Calculated properties

crystal  space group  case  functional  result
As$_{4}$CsIO$_{6}$  P6/mmm  at a temperature of 300 K  r²SCAN+rVV10  v$_{median}$ of heat carriers along the axis of largest κ 2.4 km/s; median phonon scattering time for heat-carrying modes in the direction of best heat conduction 4.3 ps
CaFe2O4-type strontium yttrium oxide  -  at a temperature of 300 K  r²SCAN  v$_{median}$ of heat carriers along the axis of largest κ 2.2 km/s; median phonon scattering time for heat-carrying modes in the direction of best heat conduction 3.1 ps
GeI$_{2}$La$_{2}$  R$\bar{3}$m  at a temperature of 300 K  r²SCAN+rVV10  v$_{median}$ of heat carriers along the axis of largest κ 1.3 km/s; median phonon scattering time for heat-carrying modes in the direction of best heat conduction 18 ps
LaMg2ZnP3  P63/mmc  at 300 K  r²SCAN  v$_{median}$ of heat carriers along the axis of largest κ 2.1 km/s; median phonon scattering time for heat-carrying modes in the direction of best heat conduction 12 ps
Bi$_{2}$IO$_{4}$Yb  P4/mmm  at a temperature of 300 K  r²SCAN  v$_{median}$ of heat carriers along the axis of largest κ 1.7 km/s; median phonon scattering time for heat-carrying modes in the direction of best heat conduction 11 ps
layered LiO$_{2}$Rh  R$\bar{3}$m  at a temperature of 300 K  r²SCAN  median heat-carrier speed in the least thermally conductive direction 2.3 km/s; median heat-carrier lifetime in the least thermally conductive direction 6.4 ps
BiCaO$_{6}$Sb  P$\bar{3}$1c  at a temperature of 600 K  r²SCAN  median heat-carrier speed in the least thermally conductive direction 1.5 km/s; median heat-carrier lifetime in the least thermally conductive direction 8.9 ps
HoNaS$_{2}$  R$\bar{3}$m  at a temperature of 600 K  r²SCAN  median heat-carrier speed in the least thermally conductive direction 1.9 km/s; median heat-carrier lifetime in the least thermally conductive direction 12 ps
Na$_{2}$HfCl$_{6}$ (sodium hexachlorohafnate)  R$\bar{3}$  at a temperature of 300 K  r²SCAN+rVV10  median heat-carrier speed in the least thermally conductive direction 1.0 km/s; median heat-carrier lifetime in the least thermally conductive direction 9.4 ps
HfSeTe  C2/m  at a temperature of 300 K  r²SCAN+rVV10  v$_{median}$ of heat carriers along the axis of largest κ 1.6 km/s; median phonon scattering time for heat-carrying modes in the direction of best heat conduction 20 ps
CrMn$_{5}$O$_{12}$  C2/m  at a temperature of 600 K  r²SCAN+U+rVV10  median heat-carrier speed in the least thermally conductive direction 1.8 km/s; median heat-carrier lifetime in the least thermally conductive direction 12 ps
CaS$_{4}$Y$_{2}$  Pnma  at a temperature of 300 K  r²SCAN  median heat-carrier speed in the least thermally conductive direction 2.1 km/s; median heat-carrier lifetime in the least thermally conductive direction 15 ps